Zr5CN4 (C2/m) / GGA-PBEsol / N(E) within ~0.2 eV of EF 0.303 states/eV per atom
Mg2ZnO3 (P-3m1), N incorporated on the O sublattice (N_O) (next to 1 Mg and 4 Zn), dopant: N, 16.7% / TPSS (remark: doubtful: the moment doesn't fit the electron count, so bands are partly filled on this k-mesh) / net spin magnetic moment per cell 0.750 μ_B / largest local magnetic moment (spin contribution) 0.370 μ_B